First-principles data

Within PBE, a Se_S⁰ center (next to 2 Pt and 1 Sn) in SnPtS3Se [No. 46] (24-site supercell, all Δμ = 0 relative to the elemental phases) is found to have a defect formation energy of 0.09 eV.
A V_Al⁰ center (next to 1 As and 3 Sb) in Al2AsSb [No. 160] (28-site supercell, all Δμ = 0 relative to the elemental phases) was studied in PET-OMat-S (machine-learned potential), where its defect formation energy equals 2.34 eV.
Within PBEsol, a neutral Sb vacancy in BaCd2Sb2 [P-3m1] (30-atom cell, from the pure elements) is found to have a defect formation energy of 2.05 eV.
Within PBEsol, a V_O⁰ center (site 1 of 3) in aluminum oxide [No. 160] (Al-rich environment, 35 atoms per supercell) is found to have a defect formation energy of 0.63 eV.
A neutral In vacancy in CuPt-ordered GaInAs2 [R3m] (28-atom cell, from the pure elements) was studied in PBE+D3 (remark: doubtful: it includes the strain energy of another functional's geometry), where its defect formation energy equals 2.61 eV.
A neutral Ge-on-Si antisite (next to 1 Ge and 3 Sn) in Sn2GeSi [P3m1] (32-atom cell, from the pure elements) was studied in PET-OMat-S (machine-learned potential), where its defect formation energy equals -0.20 eV.
A V_Si⁰ center in Ge3Si3N8 [No. 146] (28-site supercell, all Δμ = 0 relative to the elemental phases) was studied in PBE, where its defect formation energy equals 9.58 eV.
A neutral S vacancy in rock-salt MgS [Fm-3m] (32-atom cell, S-rich) was studied in PBE, where its defect formation energy equals 4.16 eV.
Within LDA, a neutral O vacancy (site 4 of 6) in Hf3ZrO8 [Amm2] (24-atom cell, from the pure elements) (remark: doubtful: it includes the strain energy of another functional's geometry) is found to have a defect formation energy of 6.93 eV.
A neutral Mo-on-Se antisite (next to 3 W) in WMoSe4 [P-6m2] (24-atom cell, from the pure elements) was studied in vdW-DF-cx (remark: doubtful: it includes the strain energy of another functional's geometry), where its defect formation energy equals 5.00 eV.
A Sb_Te⁰ center (6-fold site) in antimony(III) telluride [No. 166] (Te-rich environment, 35 atoms per supercell) was studied in PBE+D3(BJ) (remark: doubtful), where its defect formation energy equals 0.91 eV.
A neutral Zn vacancy in BeZnO2 [P3m1] (36-atom cell, from the pure elements) was studied in r²SCAN+D4 (remark: doubtful: it includes the strain energy of another functional's geometry), where its defect formation energy equals 5.81 eV.
A N_i⁰ center in niobium metal [No. 139] (32-atom supercell at +1.5% equibiaxial strain parallel to (001), pure elements as reservoirs) was studied in PET-OMat-S (machine-learned potential), where its defect formation energy equals -2.25 eV.
Within PBEsol, a V_S⁰ center (site 1 of 4) in Sn4S5Se3 [No. 8] (24-site supercell, all Δμ = 0 relative to the elemental phases) is found to have a defect formation energy of 1.54 eV.
Within r2SCAN, a V_Li⁰ center in Li2ClBr [No. 166] (28-site supercell, all Δμ = 0 relative to the elemental phases) (remark: doubtful: it includes the strain energy of another functional's geometry) is found to have a defect formation energy of 4.44 eV.
An As_Ge⁰ center in chalcopyrite zinc germanium arsenide (32-site supercell, all Δμ = 0 relative to the elemental phases) was studied in SevenNet-0+D3(BJ) (machine-learned potential), where its defect formation energy equals 0.40 eV.
A neutral O interstitial in KBa3Ru2O9 [P63/mmc] (30-atom cell, from the pure elements) was studied in MACE-MPA-0+D3(BJ) (machine-learned potential), where its defect formation energy equals -0.21 eV.
Within RPBE, a V_Sc⁰ center in Sc3AlIn2N6 [No. 157] (36-site supercell, all Δμ = 0 relative to the elemental phases) (remark: doubtful: it includes the strain energy of another functional's geometry) is found to have a defect formation energy of 9.38 eV.
A neutral Ge vacancy in SiGeO4 [Cmmm] (under -2.25% of biaxial strain in the (001) plane ({001} on the underlying tetragonal axes), 24-atom cell, from the pure elements) was studied in rSCAN (remark: doubtful: it includes the strain energy of another functional's geometry), where its defect formation energy equals 11.95 eV.
A V_Co⁰ center in Mn2CoCuSb2 [No. 160] (24-site supercell, all Δμ = 0 relative to the elemental phases) was studied in PBEsol (remark: doubtful: it includes the strain energy of another functional's geometry), where its defect formation energy equals 1.15 eV.
A Ga_i⁰ center in In2Ga2Se3Te [No. 160] (32-site supercell, all Δμ = 0 relative to the elemental phases) was studied in r²SCAN+D3(BJ), where its defect formation energy equals 1.50 eV.
Within MACE-MPA-0 (machine-learned potential), a neutral Ir vacancy in IrPdGe [P4/nmm] (24-atom cell, from the pure elements) (remark: doubtful: the cell's symmetry or starting geometry may have kept it from a lower structure) is found to have a defect formation energy of 0.10 eV.
A H_i⁰ center in BaSrNb2O6 [No. 123] (30-site supercell, all Δμ = 0 relative to the elemental phases) was studied in PBE, where its defect formation energy equals 1.35 eV.
Within r²SCAN+rVV10, a V_Al⁰ center in LuYAl2O6 [No. 44] (40-site supercell, all Δμ = 0 relative to the elemental phases) (remark: doubtful: it includes the strain energy of another functional's geometry) is found to have a defect formation energy of 13.35 eV.
A V_F⁰ center (next to 1 Mg and 2 Zn) in MgZnF4 [No. 65] (24-atom supercell at -2% (001) epitaxial strain ({001} in tetragonal indexing), pure-element chemical potentials) was studied in PBE (remark: doubtful: a missing or small moment may come from starting with too little spin, or none), where its defect formation energy equals 5.69 eV.
Within LDA, a Cd_i⁰ center in CdZn2O3 [No. 36] (24-site supercell, all Δμ = 0 relative to the elemental phases) (remark: doubtful: it includes the strain energy of another functional's geometry) is found to have a defect formation energy of 2.90 eV.
Within MACE-MPA-0 (machine-learned potential), a Hg_Pb⁰ center in Ti4HgPbC2 [No. 187] (32-site supercell, all Δμ = 0 relative to the elemental phases) is found to have a defect formation energy of -0.31 eV.
A neutral W-on-Al antisite (site 6 of 7) in WAl4 [P1] (30-atom cell, W-rich) was studied in LDA (remark: doubtful: it includes the strain energy of another functional's geometry), where its defect formation energy equals 0.96 eV.
An Y_i⁰ center in LaYTa2O8 [No. 3] (24-site supercell, all Δμ = 0 relative to the elemental phases) was studied in PBE (remark: doubtful), where its defect formation energy equals 3.15 eV.
Within PBE+D3(BJ), a Te_Se⁰ center (site 1 of 7) in Mo4Se7Te [No. 156] (36-site supercell, all Δμ = 0 relative to the elemental phases) is found to have a defect formation energy of 0.69 eV.
Within r2SCAN, a V_O⁰ center (site 1 of 4) in LiCu3Al4O8 [No. 5] (32-site supercell, all Δμ = 0 relative to the elemental phases) (remark: doubtful: it includes the strain energy of another functional's geometry) is found to have a defect formation energy of 4.61 eV.
A F_i⁰ center in α-BiBO (30-site supercell, all Δμ = 0 relative to the elemental phases) was studied in r2SCAN (remark: doubtful: it includes the strain energy of another functional's geometry), where its defect formation energy equals -0.69 eV.